At the r2SCAN meta-GGA level, YSeO3F (P21/m) shows a min. Y–1NN distance of 2.186 Å and a largest Y–ligand distance in the first coordination shell of 2.399 Å. According to r2SCAN meta-GGA, β-Y2Si2O7 (C2/m) has a min. Y–1NN distance of 2.247 Å and a largest Y–ligand distance in the first coordination shell of 2.316 Å. According to r2SCAN meta-GGA, Y2Sc2Se3S (Pm) has a min. Y–1NN distance of 2.749 Å and a largest Y–ligand distance in the first coordination shell of 2.969 Å.